| Compound | Symmetry | Case | Method | Remark | Result |
|---|---|---|---|---|---|
| Ruddlesden–Popper Sr3V2O7 | I4/mmm | - | DFT-PBEsol | doubtful: the average over energy may be far from the value at the Fermi level itself, and can even change the other way | DOS near E_F (about ±0.4 eV) 0.302 states/eV per atom |
| NiSb2Te4 | R-3m | - | rev-vdW-DF2 | - | DOS near E_F (about ±0.2 eV) 0.680 states/eV per atom |
| Fe4MnNi8PdPt2 | Fmm2, #42 | - | PET-OMat-S (machine-learned potential) | - | bulk modulus B_0 148 GPa |
| lead oxalate | P-1, #2 | 2D slab, 1 ML | LAK | - | valence band maximum below the vacuum level 6.14 eV |